polar orthorhombic (Pca21) ZrO2 with Ga on 6.25% of the cation sites and compensating vacancies on 1.56% of the O sites, (111) film at +1% biaxial strain, one quasi-random Zr30Ga2O63 cell, lowest unconstrained path found for polarization reversal in 32 formula units; HSE06 on r2SCAN+rVV10 geometries (remark: not checked against measurements); activation barrier for ferroelectric switching 22.4 meV per formula unit